DFT results

[RPBE] normal Hf-O bond in the near-interface region of HfO2 on Ge(001), 1.8 Å into the amorphous HfO2 from interface 1, the upper (001) face of Ge against HfO2, total charge 0, reaction: among the atoms of Hf-O + HF, a step that breaks O-Hf, O-Hf, O-Hf, O-Hf, Hf-O and O-H and forms O-Hf and O-H (remark: one path at one site in one model; not checked against measurements): IS energy referenced to the separated reactants, neutral site and gas-phase HF = -0.84 eV, formation energy of the final state from the neutral site and gas-phase HF = -1.23 eV
[r2SCAN+rVV10] polar orthorhombic (Pca21) HfO2 with Be on 3.12% of the cation sites and compensating vacancies on 1.56% of the O sites, (001) film at 0% biaxial strain, one quasi-random Hf31BeO63 cell, uniform polarization reversal through the tetragonal structure (remark: the tetragonal structure is distorted): cell volume per cation at the saddle point = 33.25 Å^3, calculated band gap (at the transition state) = 4.85 eV
[r2SCAN meta-GGA] interstitial C at the coincidence interface of Si-terminated CoSi2(111) with β-Si3N4(0001), Γ = 1/0.49 atoms/nm², 4:1 interface supercell, twisted by 0°, Si3N4 lattice strained -1.2% and -1.2% (remark: this method missed its lab check; an idealized interface, with no sites tried inside the Si3N4; it's nearly two separate defects in one place; depends on the coverage, as the cell is narrow; the fracture surfaces are metastable; holds only for this coverage, as the guest rebuilds the face; includes a transfer of charge that parted faces wouldn't have): solute-induced change in the work of separation per solute atom in the Rice-Wang model, solute on the Si3N4 side after fracture (negative = embrittling) = -1.00 eV, change in work of separation per unit area, solute on the Si3N4 fracture surface = -0.33 J/m2
[HSE06 hybrid DFT] dangling bond on an In atom bonded to two As and one O, close to the interface of In-terminated InAs(001) with Al2O3, 0.7 Å into the InAs from interface 2, the lower cation-terminated (001) face of InAs against Al2O3, total charge 0, reaction: In• + H2 → In-H + H (remark: one path at one site in one model; not checked against measurements): reaction energy from isolated reactants to isolated products = 2.15 eV